DFT results

formula, space group, case, functional, result
SbInF6, R-3, on the lattice of SbRhF6, r²SCAN, wavenumber of the lowest-lying optical phonon at the Brillouin zone centre (negative if imaginary) 54.75 cm-1
CsSiH3, P21/m, -, r²SCAN, electron effective mass m* 0.71 mₑ
CuGe4SSe4, R3m, -, PBEsol, formation enthalpy -0.21 eV atom⁻¹
Ga4PAsSb2, Pmm2, +1.5% uniaxial strain along [010], HSE06, maximum first-shell As–neighbour separation r_max 2.535 Å; strain averaged over the two transverse directions -0.325 %
CsCl3, R-3m, -, PBEsol, electron effective mass m* 0.92 mₑ
In3Ga2P3As2, Imm2, +2% biaxial strain in the (001) plane, LDA, E(ε) − E(0) 5.761 meV/atom; mean biaxial stress (tension positive) 1.872 GPa
Ti2Al3, Fdd2, -, PBEsol, V/N 15.8 Å3/atom
Ba2MgS2I2, I4/mmm, -, PBEsol, electron effective mass m* 0.48 mₑ
Cd2HgZnS4, R3m, -, r²SCAN, orientationally averaged effective hole mass (harmonic average) 0.325 mₑ
Nb2AgC, R-3m, -, optB88-vdW, formation enthalpy -0.29 eV atom⁻¹
NaLi2Sb, Fm-3m, -, mBEEF, calculated Eg 1.20 eV
CaMnCr4Se8, F-43m, -, PET-OMat-S (machine-learned potential), V/N 23.1 Å3/atom